{"compound": "Y3AsSe2", "space_group": "No. 164", "method": "DFT-r2SCAN", "ρλ along the worst axis [×10⁻¹⁶ Ω m²]": 14.7}
{"compound": "CaNi4Si2", "space_group": "No. 140", "method": "DFT-r2SCAN", "ρλ along the worst axis [×10⁻¹⁶ Ω m²]": 20.1}
{"compound": "NiPS", "space_group": "P21/c", "method": "DFT-r2SCAN", "ρλ along the worst axis [×10⁻¹⁶ Ω m²]": 27.8, "charge-current spin polarization Pj [%]": 65}
{"compound": "VMoPt2", "space_group": "No. 123", "method": "DFT-r2SCAN", "ρλ along the worst axis [×10⁻¹⁶ Ω m²]": 11.1, "charge-current spin polarization Pj [%]": -10}
{"compound": "Ba2CuAs3", "space_group": "No. 69", "method": "r2SCAN+rVV10", "ρλ along the worst axis [×10⁻¹⁶ Ω m²]": 100}
{"compound": "Sc2Ir12Si7", "space_group": "No. 174", "method": "DFT-r2SCAN", "ρλ along the worst axis [×10⁻¹⁶ Ω m²]": 67.6}
{"compound": "NaEuPd2Sn4", "space_group": "Amm2", "method": "DFT-r2SCAN", "ρλ along the worst axis [×10⁻¹⁶ Ω m²]": 19.5, "charge-current spin polarization Pj [%]": -17}
{"compound": "Ti5Co4Au", "space_group": "P4/mmm", "method": "DFT-r2SCAN", "ρλ along the worst axis [×10⁻¹⁶ Ω m²]": 24.3, "charge-current spin polarization Pj [%]": 50}